{"formula": "CrYTeO₆", "sg": "P3̄1c", "xc": "r2SCAN+U", "rms displacement along one axis at 0 K (Y) [Å]": 0.036, "rms displacement along one axis at 0 K (Cr) [Å]": 0.036, "rms displacement along one axis at 0 K (Te) [Å]": 0.028, "rms displacement along one axis at 0 K (O) [Å]": 0.053}
{"formula": "CdCs₄Sb₂Cl₁₂", "sg": "R3̄m", "xc": "r2SCAN+rVV10", "rms displacement along one axis at 0 K (Cs) [Å]": 0.055, "rms displacement along one axis at 0 K (Cd) [Å]": 0.043, "rms displacement along one axis at 0 K (Sb) [Å]": 0.042, "rms displacement along one axis at 0 K (Cl) [Å]": 0.073}
{"formula": "MgCa₅S₆", "sg": "C2/m", "xc": "DFT-r2SCAN", "rms displacement along one axis at 0 K (Ca) [Å]": 0.050, "rms displacement along one axis at 0 K (Mg) [Å]": 0.066, "rms displacement along one axis at 0 K (S) [Å]": 0.052}
{"formula": "Ba2ZnSe2F2", "sg": "P-4m2", "xc": "DFT-r2SCAN", "rms displacement along one axis at 0 K (Ba) [Å]": 0.038, "rms displacement along one axis at 0 K (Zn) [Å]": 0.048, "rms displacement along one axis at 0 K (Se) [Å]": 0.045, "rms displacement along one axis at 0 K (F) [Å]": 0.065}
{"formula": "defect chalcopyrite Ga₂MnS₄", "xc": "DFT-r2SCAN", "rms displacement along one axis at 0 K (Mn) [Å]": 0.051, "rms displacement along one axis at 0 K (Ga) [Å]": 0.044, "rms displacement along one axis at 0 K (S) [Å]": 0.053}
{"formula": "Na4Ga3Ge3O12I", "sg": "P-43n", "xc": "DFT-r2SCAN", "rms displacement along one axis at 0 K (Na) [Å]": 0.069, "rms displacement along one axis at 0 K (Ga) [Å]": 0.040, "rms displacement along one axis at 0 K (Ge) [Å]": 0.038, "rms displacement along one axis at 0 K (O) [Å]": 0.063, "rms displacement along one axis at 0 K (I) [Å]": 0.055}
{"formula": "IrScBiO₆", "sg": "P3̄1c", "xc": "DFT-r2SCAN", "rms displacement along one axis at 0 K (Bi) [Å]": 0.034, "rms displacement along one axis at 0 K (Sc) [Å]": 0.044, "rms displacement along one axis at 0 K (Ir) [Å]": 0.027, "rms displacement along one axis at 0 K (O) [Å]": 0.058}
{"formula": "mullite-type Al₅O₉B", "xc": "DFT-r2SCAN", "rms displacement along one axis at 0 K (Al) [Å]": 0.042, "rms displacement along one axis at 0 K (B) [Å]": 0.050, "rms displacement along one axis at 0 K (O) [Å]": 0.052}
{"formula": "NiSnO3", "sg": "R3c", "xc": "r2SCAN+U", "rms displacement along one axis at 0 K (Ni) [Å]": 0.038, "rms displacement along one axis at 0 K (Sn) [Å]": 0.029, "rms displacement along one axis at 0 K (O) [Å]": 0.052}
{"formula": "CsMnCl₃·2H₂O", "sg": "Pcca", "xc": "r2SCAN+U", "rms displacement along one axis at 0 K (Cs) [Å]": 0.055, "rms displacement along one axis at 0 K (Mn) [Å]": 0.054, "rms displacement along one axis at 0 K (O) [Å]": 0.080, "rms displacement along one axis at 0 K (H) [Å]": 0.150, "rms displacement along one axis at 0 K (Cl) [Å]": 0.065}
{"formula": "ZnCaPF", "sg": "P4/nmm", "xc": "DFT-r2SCAN", "rms displacement along one axis at 0 K (Ca) [Å]": 0.052, "rms displacement along one axis at 0 K (Zn) [Å]": 0.047, "rms displacement along one axis at 0 K (P) [Å]": 0.050, "rms displacement along one axis at 0 K (F) [Å]": 0.061}
{"formula": "Ca₂BaO₃", "sg": "P3̄m1", "xc": "DFT-r2SCAN", "rms displacement along one axis at 0 K (Ba) [Å]": 0.037, "rms displacement along one axis at 0 K (Ca) [Å]": 0.047, "rms displacement along one axis at 0 K (O) [Å]": 0.062}
{"formula": "LiNbO3-type SnMgO₃", "xc": "DFT-r2SCAN", "rms displacement along one axis at 0 K (Mg) [Å]": 0.049, "rms displacement along one axis at 0 K (Sn) [Å]": 0.029, "rms displacement along one axis at 0 K (O) [Å]": 0.052}
{"formula": "Au₅Cs₇O₂", "sg": "Immm", "xc": "DFT-r2SCAN", "rms displacement along one axis at 0 K (Cs) [Å]": 0.053, "rms displacement along one axis at 0 K (Au) [Å]": 0.052, "rms displacement along one axis at 0 K (O) [Å]": 0.069}
{"formula": "Mn2Se3S", "sg": "Pm", "xc": "r2SCAN+rVV10", "rms displacement along one axis at 0 K (Mn) [Å]": 0.043, "rms displacement along one axis at 0 K (Se) [Å]": 0.042, "rms displacement along one axis at 0 K (S) [Å]": 0.051}
{"formula": "ilmenite-type TiCdO₃", "xc": "DFT-r2SCAN", "rms displacement along one axis at 0 K (Cd) [Å]": 0.037, "rms displacement along one axis at 0 K (Ti) [Å]": 0.039, "rms displacement along one axis at 0 K (O) [Å]": 0.056}